{"formula": "La₂YAlO₆", "sg": "No. 225", "xc": "DFT-PBEsol", "effective mass of electrons [m0]": 0.63}